Within r²SCAN, an O atom (bonded to 1 In, 1 Ga and 2 Zn; 3.28 Å from the defect) at interstitial H (charge +1; as a hydroxyl; nearest metals Zn at 2.5 Å, Ga at 2.5 Å, In at 2.6 Å, In at 3.4 Å and In at 3.4 Å) in amorphous InGaZnO4 (remark: such values missed their lab check; a learned potential made the glass) is found to have a C_Q(¹⁷O) of 3.53 MHz and a η (EFG) of 0.28.